crystal & system & theory & remark & d$_{min}$(Au–Te), q = -2 [Å] & Au off-site displacement, q = -2 [Å] \\
\hline
2H-MoTe$_2$ & Au replacing Mo ($\mathrm{Au_{Mo}}$) & HSE06 & this charge state isn't settled & 2.62 & 0.81 \\